Crystal; Space group; Method; Lowest zone-center optical phonon frequency (MLIP, imaginary shown as negative) [cm-1]; Maximum phonon frequency at Γ from a machine-learned interatomic potential (no NAC) [cm-1]; Minimum phonon frequency over cell-doubling q-points with a machine-learned interatomic potential (negative values denote imaginary frequencies) [cm-1]; Wavenumber of the largest imaginary mode from a machine-learned force field (written as negative, 0 if absent) [cm-1]; Phonon ω_max (MLIP) [cm-1]
CuCs3O3; P-62m; PET-OMat, harmonic (on a structure that the potential relaxed and DFT didn't); 29; 580; -19; -19; 589